r²SCAN+rVV10 predicts that the (101̄0) face of 211 MAX phase vanadium aluminium carbide has a workfunction of 4.37 eV.
PBEsol gives WS2: monolayer WS2 with 1 S and 3 H added, structure f2bf1d a ΔE vs. initial structure of -1.77 eV.